Calculated properties

We ran HSE06 on the (001) surface of KScTi2O6 in C2/c (8.8 Å film) and found that its valence band maximum below the vacuum level is 6.80 eV.

We ran HSE06 on a (010) thin film of Cd2HgTe3 (thickness ≈ 14 Å, indexed as {110} in the underlying cubic cell, S substituted for the outermost Te) and found that its valence band maximum below the vacuum level is 5.64 eV.

When a 2D form of CaMgSbI is calculated with sX-LDA, the valence band maximum below the vacuum level is 5.62 eV.

When Mg3S2Se(100) in Immm (film 5.6 angstroms in thickness) is calculated with PBEsol, the valence band maximum below the vacuum level is 4.65 eV.

When Sr2Zr2Sb2OF2(100) in I4/mmm (film 4.3 angstroms in thickness) is calculated with r2SCAN, the valence band maximum below the vacuum level is 3.13 eV.

We ran LDA on In2SnSe(110) in I-42d (film 9.0 angstroms in thickness) and found that its valence band maximum below the vacuum level is 4.72 eV.

When a 2D form of SbGaSe2Te in Pm (number of layers: 2) is calculated with HSE06+D3 (remark: doubtful), the valence band maximum below the vacuum level is 5.97 eV.

When InAl3PAs3(11-20) in P3m1 (film 4.0 angstroms in thickness) is calculated with r2SCAN+D3(BJ), the valence band maximum below the vacuum level is 5.90 eV.

When a 2D form of HfS2Br2 in C2/m (number of layers: 2) is calculated with HSE06+D3, the valence band maximum below the vacuum level is 6.70 eV.

When YScIn2N4(100) in I-4m2 (film 9.4 angstroms in thickness) is calculated with PBEsol, the valence band maximum below the vacuum level is 4.03 eV.

We ran HSE06 on CdGa4Bi4S(010) in R3m (film 4.4 angstroms in thickness) and found that its valence band maximum below the vacuum level is 4.87 eV.

We ran MS0 on calcium metagermanate(001) in C2/c (film 5.4 angstroms in thickness) and found that its valence band maximum below the vacuum level is 6.06 eV.